Calculated properties

We ran r2SCAN on ScCoSi (Pnma) and found that its E_f is -0.8 eV atom⁻¹.